DFT results

| Crystal | Space group | Theory | Peak entropy change in 5 T per volume [mJ/(cm³ K)] | Peak entropy change in 5 T [J/(kg K)] |
|---|---|---|---|---|
| calcite-type VBO3 | R-3c | classical Monte Carlo in a field (on HSE06's couplings and r2SCAN+U's moments) | 94 | 23.2 |
| triclinic NiFe$_{2}$TaO$_{6}$ | P1 | classical Monte Carlo in a field (on HSE06's couplings and r2SCAN+U's moments) | 48 | 6.9 |